Computed values

## gas-phase ion-pair formation e⁻ + Ti(OMe)4(OH2) → Ti(OMe)3(OH2)⁺ + OCH3⁻ + e⁻
r2SCAN-D4//ωB97X-D3(BJ) results
remark: not checked against measurements
thermochemical threshold energy at 0 K: 7.67 eV

## the gas-phase ion-pair formation e⁻ + ReO2F → ReOF⁺ + O⁻ + e⁻
r2SCAN-D4//ωB97X-D3(BJ) results
remark: not checked against measurements
thermochemical threshold energy at 0 K: 14.69 eV

## gas-phase dissociative ionization e⁻ + Ti(OiPr) → Ti⁺ + OiPr + 2 e⁻
B2GP-PLYP-D3(BJ)//ωB97X-D3(BJ) results
remark: not checked against measurements; a ground state's spin is unsure
thermochemical threshold energy at 0 K: 10.76 eV

## gas-phase dissociative electron attachment e⁻ + InF3(NCMe) → InF2(NCMe)⁻ (as loosely held pieces) + F, NCMe: acetonitrile
PBE0-D3(BJ)//ωB97X-D3(BJ) results
remark: not checked against measurements
thermochemical threshold energy at 0 K: 1.51 eV

## dissociative attachment (e + CaF → Ca + F⁻, gas phase)
B2GP-PLYP-D3(BJ)//ωB97X-D3(BJ) results
remark: not checked against measurements
thermochemical threshold energy at 0 K: 2.05 eV

## ionizing electron–WCl₃(OH) collision producing WCl₃ + OH⁺ + 2e in the gas phase
r2SCAN-D4//ωB97X-D3(BJ) results
remark: not checked against measurements
thermochemical threshold energy at 0 K: 17.22 eV

## the gas-phase dissociative electron attachment e⁻ + TiMeF2 → TiMeF + F⁻
B2GP-PLYP-D3(BJ)//ωB97X-D3(BJ) results
remark: not checked against measurements
thermochemical threshold energy at 0 K: 3.10 eV

## gas-phase dissociative ionization e⁻ + GaHMeCl → GaMeCl + H⁺ + 2 e⁻
r2SCAN-D4//ωB97X-D3(BJ) results
remark: not checked against measurements
thermochemical threshold energy at 0 K: 16.80 eV

## the gas-phase dissociative ionization e⁻ + SiF3(OSiH3) → SiF2(OSiH3) + F⁺ + 2 e⁻
B2GP-PLYP-D3(BJ)//ωB97X-D3(BJ) results
remark: not checked against measurements
thermochemical threshold energy at 0 K: 24.35 eV

## dissociative (e,2e) reaction of gas-phase HfClBr leading to neutral HfCl and the Br⁺ ion
ωB97M-V//ωB97X-D3(BJ) results
remark: not checked against measurements; includes a large, rough spin-orbit shift; spin-contaminated
thermochemical threshold energy at 0 K: 16.20 eV

## gas-phase dissociative ionization e⁻ + Mo(EtCp)(NO) → Mo(NO) + EtCp⁺ + 2 e⁻
ωB97M-V//ωB97X-D3(BJ) results
remark: not checked against measurements; a ground state's spin is unsure; spin-contaminated
thermochemical threshold energy at 0 K: 11.57 eV

## the gas-phase ion-pair formation e⁻ + SnCl(OH)3 → SnCl(OH)2⁺ + OH⁻ + e⁻
ωB97M-V//ωB97X-D3(BJ) results
remark: not checked against measurements
thermochemical threshold energy at 0 K: 10.26 eV

## gas-phase dissociative ionization e⁻ + Ir(thd)(CO)2 → Ir(CO)2⁺ + thd + 2 e⁻, thd: 2,2,6,6-tetramethyl-3,5-heptanedionato
PBE0-D3(BJ)//ωB97X-D3(BJ) results
remark: not checked against measurements; a ground state's spin is unsure
thermochemical threshold energy at 0 K: 13.10 eV

## H⁻ formation from gaseous BHCl by electron-induced ion-pair dissociation, leaving BCl⁺
B2GP-PLYP-D3(BJ)//ωB97X-D3(BJ) results
remark: not checked against measurements
thermochemical threshold energy at 0 K: 12.00 eV

## the gas-phase dissociative electron attachment e⁻ + GeOCl → GeCl⁻ + O
PBE0-D3(BJ)//ωB97X-D3(BJ) results
remark: not checked against measurements
thermochemical threshold energy at 0 K: 2.65 eV

## gas-phase dissociative electron attachment e⁻ + AlMe2(CH2Ph) → AlMe2 + CH2Ph⁻
PBE0-D3(BJ)//ωB97X-D3(BJ) results
remark: not checked against measurements
thermochemical threshold energy at 0 K: 2.07 eV

## the gas-phase dissociative ionization e⁻ + GaMe3(PMe3) → GaMe2(PMe3) + CH3⁺ + 2 e⁻
B2GP-PLYP-D3(BJ)//ωB97X-D3(BJ) results
remark: not checked against measurements
thermochemical threshold energy at 0 K: 12.99 eV

## gas-phase dissociative electron attachment e⁻ + GaMe2(SMe) → GaMe2⁻ + SMe
ωB97M-V//ωB97X-D3(BJ) results
remark: not checked against measurements
thermochemical threshold energy at 0 K: 2.58 eV

## gas-phase dissociative electron attachment e⁻ + SH(OMe) → S(OMe) + H⁻
ωB97M-V//ωB97X-D3(BJ) results
remark: not checked against measurements
thermochemical threshold energy at 0 K: 2.49 eV

## dissociative electron attachment to gas-phase ZrHCl yielding Cl⁻ and ZrH
r2SCAN-D4//ωB97X-D3(BJ) results
remark: not checked against measurements; a ground state's spin is unsure
thermochemical threshold energy at 0 K: 1.59 eV

## dissociative (e,2e) reaction of gas-phase InF₂(NH₂) leading to neutral InF(NH₂) and the F⁺ ion
r2SCAN-D4//ωB97X-D3(BJ) results
remark: not checked against measurements
thermochemical threshold energy at 0 K: 22.04 eV

## dissociative electron attachment to gas-phase TeO₂Br yielding O⁻ and TeOBr
CCSD(T)//ωB97X-D3(BJ) results
remark: not checked against measurements
thermochemical threshold energy at 0 K: 1.09 eV

## dissociative (e,2e) reaction of gas-phase SiHBr leading to neutral SiBr and the H⁺ ion
B2GP-PLYP-D3(BJ)//ωB97X-D3(BJ) results
remark: not checked against measurements
thermochemical threshold energy at 0 K: 16.55 eV

## dissociative (e,2e) reaction of gas-phase FeF₂(CO)₃ leading to neutral FeF(CO)₃ and the F⁺ ion
r2SCAN-D4//ωB97X-D3(BJ) results
remark: not checked against measurements; a ground state's spin is unsure
thermochemical threshold energy at 0 K: 20.81 eV

## gas-phase dissociative electron attachment e⁻ + ZnHPh → ZnPh + H⁻
r2SCAN-D4//ωB97X-D3(BJ) results
remark: not checked against measurements
thermochemical threshold energy at 0 K: 2.61 eV

## gas-phase ion-pair formation e⁻ + Fe(OH)(Me-amd) → Fe(Me-amd)⁺ + OH⁻ + e⁻, Me-amd: N,N'-dimethylacetamidinato
ωB97M-V//ωB97X-D3(BJ) results
remark: not checked against measurements
thermochemical threshold energy at 0 K: 8.87 eV

## gas-phase dissociative electron attachment e⁻ + GeMeBr2 → GeMeBr + Br⁻
ωB97M-V//ωB97X-D3(BJ) results
remark: not checked against measurements
thermochemical threshold energy at 0 K: -1.29 eV

## gas-phase dissociative electron attachment e⁻ + HfCp2F → HfCp2⁻ + F
B2GP-PLYP-D3(BJ)//ωB97X-D3(BJ) results
remark: not checked against measurements
thermochemical threshold energy at 0 K: 6.65 eV

## gas-phase dissociative electron attachment e⁻ + Cu(allyl) → Cu⁻ + allyl
B2GP-PLYP-D3(BJ)//ωB97X-D3(BJ) results
remark: not checked against measurements
thermochemical threshold energy at 0 K: 0.78 eV

## I-loss channel forming LuI₂⁻ in DEA to gaseous LuI₃
r2SCAN-D4//ωB97X-D3(BJ) results
remark: not checked against measurements
thermochemical threshold energy at 0 K: 2.18 eV

## gas-phase dissociative ionization e⁻ + WF5(NHMe) → WF4(NHMe) + F⁺ + 2 e⁻
ωB97M-V//ωB97X-D3(BJ) results
remark: not checked against measurements
thermochemical threshold energy at 0 K: 21.73 eV

## dissociative (e,2e) reaction of gas-phase NClBr₂ leading to neutral NClBr and the Br⁺ ion
r2SCAN-D4//ωB97X-D3(BJ) results
remark: not checked against measurements
thermochemical threshold energy at 0 K: 12.77 eV